Tl substituting for Al in Zr2AgAl (space group P4/mmm) (1 in 8) was studied in vdW-DF-cx, where its density of states within about 0.4 eV of the Fermi energy equals 0.775 states/eV per atom.
Within r2SCAN+D3(BJ), a Ta dopant on a Se site (Ta_Se) in β-GaSe (1/16 substitution) is found to have a unit cell dimension a of 3.759 Å, a c of 15.37 Å, a ⟨d⟩ from the doped site to its 3 NNs of 2.669 Å and an atomic volume change ΔΩ/Ω0 of -4.815 %.
orthorhombic Na2AgI2Cl (space group Immm, no. 71) was studied in GGA-PBEsol, where its calculated band gap equals 1.90 eV.
Within GGA-PBEsol, the hexagonal LiBa2AgP2(11-20) surface (space group P-6m2, no. 187) (8.9 Å thick layer) is found to have an E_surf of 0.79 J/m2.
Within HSE06+D3(BJ), Se substituting for I (next to 1 Ca and 2 Cd) in CaCdI4 (space group C2/m) (1 in 24) is found to have a calculated largest energy gap near the Fermi level of 1.836 eV, a calculated HOMO-LUMO gap of 1.368 eV, a total magnetization of the cell of 1 μB and a largest atomic spin magnetic moment of 0.478 μB.
Within GGA-PBEsol, the trigonal IrCu2(0001) surface (space group P-3m1, no. 164) (6.3 Å thick layer) is found to have a density of states within about 0.2 eV of the Fermi energy of 0.946 states/eV per atom.
the orthorhombic LaCoO3(100) surface (space group Pnma, no. 62) (10.6 Å thick layer) was studied in HSE (remark: doubtful), where its calculated band gap equals 0.93 eV. When bulk LaCoO3 (perovskite, R-3c) is measured, the band gap is 0.5 eV (low-spin state, t2g to eg gap).
Within r2SCAN+rVV10, the orthorhombic AgGaO2(100) surface (space group Pna21, no. 33) (8.2 Å thick layer) is found to have an electron affinity χ of 5.10 eV.
monoclinic Bi2In2STe5 (space group P2/m, no. 10) was studied in rev-vdW-DF2, where its density of states within about 0.4 eV of the Fermi energy equals 0.419 states/eV per atom.
Within GGA-PBEsol, the monoclinic Ba5Mg(100) surface (space group C2/m, no. 12) (13.6 Å thick layer) is found to have a vacuum work function of 2.46 eV.
Within HSE, tetragonal Zr2CoNiSb2 (space group I-42d, no. 122) is found to have a calculated band gap of 0.00 eV.
Within WC, the tetragonal Cs2CdGeTe4(100) surface (space group I-42m, no. 121) (13.5 Å thick layer) is found to have a calculated direct gap Eg,dir of 1.130 eV.